First-principles data

With rev-vdW-DF2, we obtain for a single Pd dopant replacing a host atom 4.4 Å under the W(110) surface a height h of Pd above the top atoms of the bare surface of -4.44 Å, an off-site displacement of Pd of 0.02 Å, a closest palladium–tungsten contact distance of 2.76 Å, a QTAIM charge of Pd of -0.72 e and a maximal displacement magnitude among host atoms of 0.04 Å.